Calculated properties

At the PBEsol level, La4Ti2MgZnN2 (I4/mmm) shows an E_form of -0.68 eV atom⁻¹. According to LDA, AlAsGa3P3 (Pm) has an E_form of -0.42 eV atom⁻¹. At the LDA level, La5C (R-3m) (remark: doubtful: it includes the strain energy of another functional's geometry) shows an E_form of -0.02 eV atom⁻¹. According to PBEsol, Ca2CdRh3 (R-3m) has an E_form of -0.35 eV atom⁻¹. At the PBEsol level, Mg2AgAlTe4 (I-42m) shows an E_form of -0.55 eV atom⁻¹. At the RPA@r²SCAN level, CO2Ta2W (Amm2) shows an E_form of -0.98 eV atom⁻¹. At the SCAN+rVV10 level, ISeY (Pmmn) shows an E_form of -2.05 eV atom⁻¹. According to HSE06, CoNiSnZn (F-43m) (remark: doubtful) has an E_form of -0.21 eV atom⁻¹. According to HSE06, half-Heusler MgPtSn (remark: doubtful: it includes the strain energy of another functional's geometry) has an E_form of -0.76 eV atom⁻¹. According to TPSS, BeHg2MgTe4 (P-4m2) (remark: doubtful: it includes the strain energy of another functional's geometry) has an E_form of -0.33 eV atom⁻¹. At the r2SCAN level, WVZrSnS8 (P-1) shows an E_form of -0.92 eV atom⁻¹. According to SevenNet-0 (machine-learned potential), A15 SbV3 has an E_form of -0.10 eV atom⁻¹. At the LDA level, CTi2Zr (Cmmm) shows an E_form of -0.45 eV atom⁻¹. According to PBEsol, Br2CaCl4SbTl (C2) has an E_form of -1.40 eV atom⁻¹. At the r2SCAN level, AuIrMg4Sn2 (P-6m2) shows an E_form of -0.37 eV atom⁻¹. According to WC, AuCs3I2 (I4/mmm) (remark: doubtful: it includes the strain energy of another functional's geometry) has an E_form of -1.17 eV atom⁻¹. According to PET-OMAD-S (machine-learned potential), Ge3Li3Lu2Pt3Sc (Imm2) has an E_form of -0.86 eV atom⁻¹. At the rVV10 level, MoS3SeTi (Cm) shows an E_form of -0.96 eV atom⁻¹. At the r2SCAN level, In2Ga3AlAs6 (P-4m2) shows an E_form of -0.44 eV atom⁻¹. At the MACE-MPA-0 (machine-learned potential) level, C2SiV (Pmn21) shows an E_form of -0.01 eV atom⁻¹. At the PBEsol level, CuOPPd (P4/nmm) shows an E_form of -0.33 eV atom⁻¹. At the TM level, Mn2PtW (P4/mmm) (remark: doubtful) shows an E_form of -0.10 eV atom⁻¹. At the MACE-MPA-0 (machine-learned potential) level, Li4N4SnTi (C2/m) shows an E_form of -0.65 eV atom⁻¹. At the SCAN level, Al2Co3Zn (P4/mmm) (remark: doubtful: it includes the strain energy of another functional's geometry) shows an E_form of -0.44 eV atom⁻¹.